Simulation summary

orthorhombic Pb$_{3}$(B$_{3}$O$_{7}$)(NO$_{3}$) in Pnma
functional: r2SCAN
principal EFG component V$_{zz}$ at the N site: -0.53 ×10²¹ V/m²
EFG asymmetry (N): 0.57
magnitude of the N quadrupole coupling constant: 0.260 MHz
highest nuclear quadrupole resonance frequency of nitrogen: 0.232 MHz

tetragonal TiRh$_{5}$Ga$_{4}$ in P4/mmm
functional: r2SCAN
mean Bader charge on titanium atoms: 1.48 e
mean Bader charge on rhodium atoms: -0.82 e
mean Bader charge on gallium atoms: 0.65 e

LaInAl in Pnma
functional: r2SCAN
density of electronic states at ε$_{F}$: 0.46 per eV per atom

trigonal NiMnSbO$_{6}$ in P$\bar{3}$1c
functional: r²SCAN+U
compression modulus: 160 GPa